First-principles data

Task: estimate the WC result for ordered Al0.25In0.5Ga0.25P (space group P-42m, no. 111).
Answer: hole eff. mass (directional harmonic avg.) 0.207 m₀

Q: What does rev-vdW-DF2 give for a sheet of H2NiO2 (space group P-3m1) (1 layer)?
A: The hole eff. mass (directional harmonic avg.) is 1.124 m₀ and the largest local spin magnetic moment μ_spin is 1.581 μB.

Q: What does LAK give for ordered Ba0.5Ca0.5H2GeO4 (space group I-4, no. 82) (remark: doubtful)?
A: The hole eff. mass (directional harmonic avg.) is 3.912 m₀.

Q: What does DFT (PBE) give for CaHfO2F2 (space group R3m, no. 160) (remark: doubtful)?
A: The hole eff. mass (directional harmonic avg.) is 2.603 m₀.

Task: estimate the rev-vdW-DF2 result for ordered Sn0.5Ge0.5Se0.75Te0.25 (space group Pm, no. 6).
Answer: hole eff. mass (directional harmonic avg.) 0.190 m₀

Q: What does vdW-DF-C09 give for a 2D form of ordered W0.5Mo0.5Se2 (space group C2/m, no. 12) (1 layer)?
A: The hole eff. mass (directional harmonic avg.) is 0.559 m₀.

Q: What does PBE+D4+SOC give for In2GaAlSe3S3 (space group P1) (remark: doubtful: the gap is so narrow that the bands may be inverted)?
A: The hole eff. mass (directional harmonic avg.) is 0.788 m₀.

Q: What does DFT (PBE) give for In4GaP5 (space group Imm2)?
A: The hole eff. mass (directional harmonic avg.) is 0.163 m₀.